RPBE+D3(BJ) gives wurtzite AlN (P63mc) (+2% biaxial strain in the (0001) plane, other dimensions held) a hole conductivity effective mass (directional harmonic mean) of 0.648 mₑ.
GGA-PBEsol predicts that LiF (at 6 GPa) (remark: doubtful) has a hole conductivity effective mass (directional harmonic mean) of 2.250 mₑ.
TASK gives MgNaAs (P4/nmm) (-2% biaxial strain in the (001) plane) a hole conductivity effective mass (directional harmonic mean) of 0.596 mₑ.
GGA-PBEsol predicts that TcKS4 (I4_1/a) (remark: doubtful) has a hole conductivity effective mass (directional harmonic mean) of 0.993 mₑ.
optB88-vdW gives rock-salt BaSe (Fm-3m) a hole conductivity effective mass (directional harmonic mean) of 0.438 mₑ.
vdW-DF2 predicts that ordered PbMo0.5W0.5O4 (I-4) (remark: doubtful) has a hole conductivity effective mass (directional harmonic mean) of 1.732 mₑ.
revPBE predicts that zinc-blende BP (F-43m) has a hole conductivity effective mass (directional harmonic mean) of 0.281 mₑ.
GLLB-SC gives OsSb2 (Pnnm) a hole conductivity effective mass (directional harmonic mean) of 0.378 mₑ.